Calculated properties

compound  symmetry  case  method  electron affinity χ [eV]
ZnMn2O4  I41/amd  (110) surface, ending in half a plane of Zn over 2 O, from the bulk band edges  r2SCAN+U  3.56
BaAl(BO3)F2 (BABF)  P-62c  (0001) surface plane, terminated by AlBO3 over F, from the bulk band edges  HSE06 hybrid DFT  0.66